| compound | space group | case | theory | remark | result | observed |
|---|---|---|---|---|---|---|
| C14H16Cl2N2O6 | P-1 | at 0.5 GPa | rVV10 | doubtful | hole eff. mass (directional harmonic avg.) 5.332 m₀ | - |
| rhombohedral ordered InP₀.₇₅As₀.₂₅ | R3m | - | GW (G0W0 from r2SCAN) | - | calculated band gap E_g 1.0 eV | - |
| trigonal Ag₂YbLiSb₂ | P-3m1 | biaxial ε_∥ = -1.5%, (0001) plane | DFT (r2SCAN) | doubtful | energy relative to the unstrained structure 3.731 meV atom⁻¹ | - |
| tetragonal MoSnNa₂N₄ | I-4 | - | DD-RSH-CAM | - | calculated band gap E_g 3.4 eV | - |
| orthorhombic tin(II) bromide (SnBr₂) | Pnma | under uniaxial strain of +1.5% in the [001] direction | DFT (LDA) | - | energy relative to the unstrained structure 0.198 meV atom⁻¹; uniaxial normal stress (compression negative) 0.122 GPa | - |
| monoclinic copper aluminum disulfide (CuAlS₂) | Cm | - | hybrid DFT (HSE06) | - | calculated band gap E_g 0.9 eV | CuAlS2 (chalcopyrite): band gap = 3.5 eV (approximate) |
| monoclinic ZrHfS₃ | C2/m | under uniaxial strain of +1.6% in the [100] direction | PET-MAD-S 1.6 (machine-learned potential) | - | average volume per atom 20 Å3/atom | - |
| rhombohedral WAg₂Br₆ | R-3 | - | PET-OMat-S (machine-learned potential) | doubtful: it includes the strain energy of another functional's geometry | ΔH_f -0.5 eV atom⁻¹ | - |
| SrCaLu4O8 | Amm2 | - | DFT (r2SCAN) | - | electron band mass 0.67 m₀ | - |
| trigonal Cu₂Ni₇ | P-31m | - | DFT (r2SCAN) | - | lowest zone-centre optic mode frequency (negative when imaginary) 118.5 cm^-1 | - |
| W3VS6Se2 | P3m1 | at 1 GPa | rVV10 | - | net magnetic moment μ 0.1 μB/atom | - |
| tetragonal TiHgCu₂S₄ | I-42m | under uniaxial strain of +2.25% in the [100] direction | DFT (PBEsol) | - | average volume per atom 20 Å3/atom | - |
| Mo5V3 | Cmmm | on the lattice of Mo5Cr3 | DFT (r2SCAN) | - | average DOS within approximately ±0.2 eV of the Fermi level 0.464 states/eV per atom | - |
| orthorhombic Zn₃SSeTe | Imm2 | +3% [010] uniaxial strain, lateral dimensions fixed | GLLB-SC | - | calculated band gap E_g 1.7 eV | - |
| cubic CoTi | Pm-3m | biaxial ε_∥ = +1%, (110) plane | LDA (VWN) | - | average DOS within approximately ±0.2 eV of the Fermi level 1.363 states/eV per atom; average Fermi velocity 3.245 10⁵ m/s; maximum local spin moment 0.000 Bohr magnetons | - |
| monoclinic Sc₃SbSe₂Te₄ | Pm | - | Hartree-Fock | - | energy at which optical absorption first reaches 10 per micrometre 6.467 eV; reflectance R at λ = 589 nm 16.89 %; real refractive index (589 nm) 2.396; real refractive index (193 nm) 3.414; k at 193 nm 0.078 | - |